Relaxed structures from a DFT study of the ligand transfer F* + SiCl3(CH3) → Cl* + SiFCl2(CH3), which hands Cl to a top Hf atom (originally bonded to 5 F and 3 O) on fluorinated monoclinic HfO2(-111), with 18.3 F per nm²

They can include metastable forms and reference structures, such as a clean host or a free molecule. Learned potentials proposed many of the starting structures, and made any amorphous part.

A slab (CCl3F48H3Hf36O48Si), relaxed in r2SCAN+rVV10 with the first 48 atoms held:
140
Lattice="11.8704 0 0 -4.9449 11.0328 0 0 0 30" pbc="T T F"
F 9.338 1.95 6.002
F 3.736 5.632 6
F -1.868 9.308 6
F 6.496 1.331 6.55
F 0.893 5.012 6.549
F 7.156 8.689 6.55
F 2.478 2.904 6.79
F 8.741 6.584 6.793
F 3.136 10.257 6.793
F -0.059 2.375 6.91
F 6.208 6.051 6.912
F 0.603 9.726 6.913
F 7.902 3.656 7.112
F 2.297 7.333 7.113
F -3.308 11.009 7.113
F 10.588 0.273 7.436
F 4.982 3.952 7.436
F -0.624 7.63 7.437
O 4.238 0.622 7.831
Hf 9.644 2.478 7.787
O -1.368 4.301 7.831
Hf 4.039 6.155 7.787
O 4.898 7.978 7.832
Hf -1.566 9.832 7.787
Hf 6.326 0.195 8.047
Hf 0.721 3.875 8.045
Hf 6.986 7.552 8.046
Hf 3.796 2.488 8.232
Hf -1.809 6.166 8.234
Hf 4.457 9.844 8.233
F 8.348 0.873 8.5
F 2.743 4.551 8.499
F -2.862 8.229 8.502
Hf 0.484 0.349 8.714
Hf 6.749 4.027 8.713
Hf 1.143 7.705 8.713
F 1.806 2.053 8.871
O 5.873 2.157 8.941
F 8.072 5.729 8.873
O 0.267 5.835 8.941
F 2.467 9.407 8.875
O 6.533 9.512 8.942
O -0.677 2.062 9.205
O 5.588 5.74 9.205
O -0.017 9.419 9.206
O 8.494 3.226 9.455
O 2.889 6.904 9.455
O -2.716 10.583 9.456
O 3.816 2.912 10.168
O -1.793 6.589 10.17
O 4.47 10.269 10.182
O 6.608 0.207 10.5
O 0.998 3.873 10.47
O 7.261 7.573 10.49
O 0.215 0.247 10.819
O 6.474 3.925 10.818
O 0.868 7.607 10.816
Hf 5.513 1.972 11.092
Hf -0.095 5.643 11.084
Hf 6.142 9.342 11.119
O 4.205 0.422 11.267
Hf -0.298 2.307 11.286
O -1.391 4.094 11.258
Hf 5.974 6 11.304
O 4.862 7.778 11.265
Hf 0.371 9.67 11.301
O 9.622 1.689 11.513
Hf 8.529 3.476 11.514
O 4.035 5.359 11.549
Hf 2.922 7.144 11.514
O -1.587 9.038 11.536
Hf -2.674 10.827 11.503
Hf 2.743 3.804 11.705
Hf -2.864 7.47 11.704
Hf 8.366 0.127 11.75
O 1.764 1.848 11.982
O 8.009 5.535 11.978
O 2.424 9.2 11.986
O 1.64 5.569 12.318
O 7.249 1.907 12.364
O -3.974 9.262 12.37
O 4.424 2.852 12.633
O -1.172 6.517 12.635
O 5.116 10.235 12.686
O -0.289 2.491 13.338
O 0.398 9.941 13.341
O 6.033 6.327 13.36
O 2.589 0.015 13.621
O 8.933 3.783 13.579
O 3.283 7.376 13.607
O 2.36 3.61 13.842
O -3.211 7.277 13.841
F 6.405 3.766 13.915
F 0.823 7.408 13.898
O 3.005 10.961 13.882
Hf 1.46 1.762 14.07
Hf 7.751 5.442 14.097
Hf 2.127 9.102 14.069
F 0.148 0.006 14.225
F 5.465 1.219 14.311
F -0.1 4.85 14.286
F 6.16 8.692 14.498
Hf 4.417 3.278 14.568
Hf -1.131 6.929 14.571
Hf -3.577 9.245 14.622
Hf 7.483 1.924 14.744
Hf 1.943 5.573 14.742
Hf 5.023 10.669 14.702
O -1.534 8.812 14.843
O 9.542 1.549 14.874
O 4.039 5.162 14.905
Hf -1.43 3.325 15.035
Hf 4.854 7.006 15.053
Hf -0.744 10.663 15.075
F 3.225 1.8 15.365
F -2.344 5.507 15.396
F 3.842 9.114 15.362
F 0.36 2.25 15.681
F 6.601 5.814 15.699
F 0.974 9.457 15.69
F 8.239 3.463 15.851
F 0.276 6.461 15.949
F 2.744 7.017 15.927
F -2.79 10.621 15.948
F 5.754 2.872 16
F 7.362 0.776 16.242
F 1.854 4.407 16.235
F 7.998 8.18 16.175
F 4.585 0.203 16.825
F -1.21 3.774 16.855
F 5.142 7.428 16.871
Cl 5.967 10.583 16.866
H 7.341 6.483 17.931
Cl -1.302 7.857 17.963
H 8.48 5.468 18.849
C 7.867 6.371 18.878
F -3.731 9.192 18.927
Si -2.962 7.84 19.191
H 7.128 6.263 19.674
Cl -2.269 7.9 21.098

A slab (ClF47Hf36O48), relaxed in r2SCAN+rVV10 with the first 48 atoms held:
132
Lattice="11.8704 0 0 -4.9449 11.0328 0 0 0 30" pbc="T T F"
F 9.338 1.95 6.002
F 3.736 5.632 6
F -1.868 9.308 6
F 6.496 1.331 6.55
F 0.893 5.012 6.549
F 7.156 8.689 6.55
F 2.478 2.904 6.79
F 8.741 6.584 6.793
F 3.136 10.257 6.793
F -0.059 2.375 6.91
F 6.208 6.051 6.912
F 0.603 9.726 6.913
F 7.902 3.656 7.112
F 2.297 7.333 7.113
F -3.308 11.009 7.113
F 10.588 0.273 7.436
F 4.982 3.952 7.436
F -0.624 7.63 7.437
O 4.238 0.622 7.831
Hf 9.644 2.478 7.787
O -1.368 4.301 7.831
Hf 4.039 6.155 7.787
O 4.898 7.978 7.832
Hf -1.566 9.832 7.787
Hf 6.326 0.195 8.047
Hf 0.721 3.875 8.045
Hf 6.986 7.552 8.046
Hf 3.796 2.488 8.232
Hf -1.809 6.166 8.234
Hf 4.457 9.844 8.233
F 8.348 0.873 8.5
F 2.743 4.551 8.499
F -2.862 8.229 8.502
Hf 0.484 0.349 8.714
Hf 6.749 4.027 8.713
Hf 1.143 7.705 8.713
F 1.806 2.053 8.871
O 5.873 2.157 8.941
F 8.072 5.729 8.873
O 0.267 5.835 8.941
F 2.467 9.407 8.875
O 6.533 9.512 8.942
O -0.677 2.062 9.205
O 5.588 5.74 9.205
O -0.017 9.419 9.206
O 8.494 3.226 9.455
O 2.889 6.904 9.455
O -2.716 10.583 9.456
O 3.815 2.911 10.17
O -1.794 6.59 10.166
O 4.47 10.271 10.182
O 6.609 0.208 10.502
O 1 3.87 10.47
O 7.259 7.572 10.484
O 0.215 0.249 10.819
O 6.475 3.925 10.818
O 0.869 7.607 10.815
Hf 5.512 1.973 11.093
Hf -0.094 5.642 11.079
Hf 6.143 9.341 11.117
O 4.207 0.422 11.273
Hf -0.298 2.307 11.289
O -1.39 4.094 11.254
Hf 5.973 5.999 11.304
O 4.862 7.777 11.263
Hf 0.371 9.669 11.301
O 9.624 1.69 11.521
Hf 8.529 3.479 11.516
Hf 2.923 7.143 11.515
O -1.587 9.038 11.534
Hf -2.676 10.825 11.504
O 4.035 5.357 11.55
Hf 2.741 3.804 11.71
Hf -2.868 7.474 11.697
Hf 8.365 0.128 11.751
O 1.766 1.845 11.99
O 8.008 5.54 11.979
O 2.424 9.2 11.987
O 1.638 5.568 12.317
O 7.25 1.909 12.365
O -3.976 9.263 12.365
O 4.425 2.855 12.636
O -1.169 6.522 12.619
O 5.114 10.228 12.687
O -0.28 2.504 13.341
O 0.39 9.918 13.344
O 6.029 6.326 13.36
O 2.595 0.004 13.622
O 8.937 3.794 13.577
O 3.288 7.375 13.605
O -3.207 7.288 13.837
O 2.36 3.613 13.854
F 6.408 3.77 13.916
F 0.826 7.393 13.918
O 3.004 10.959 13.882
Hf 1.465 1.757 14.076
Hf 7.749 5.448 14.101
Hf 2.13 9.096 14.072
F 0.146 0.008 14.209
F 5.47 1.213 14.305
F -0.101 4.87 14.298
F 6.172 8.687 14.51
Hf 4.422 3.285 14.568
Hf -1.141 6.931 14.554
Hf -3.581 9.247 14.645
Hf 7.482 1.92 14.748
Hf 5.025 10.669 14.696
Hf 1.931 5.576 14.756
O 9.545 1.547 14.868
O 4.023 5.164 14.932
O -1.532 8.808 14.914
Hf -1.43 3.326 15.032
Hf 4.852 7.004 15.058
Hf -0.741 10.661 15.07
F 3.237 1.804 15.361
F -2.35 5.517 15.395
F 3.849 9.115 15.36
F 0.362 2.243 15.682
F 6.601 5.828 15.7
F 0.991 9.48 15.692
F 8.245 3.459 15.847
F 2.702 7.041 15.92
F -2.811 10.656 15.942
F 5.76 2.862 15.996
F 0.19 6.506 15.994
F 7.371 0.773 16.246
F 8.04 8.182 16.199
F 1.803 4.434 16.255
F 4.567 0.192 16.829
F -1.201 3.774 16.847
F 5.108 7.425 16.873
Cl 5.988 10.574 16.857
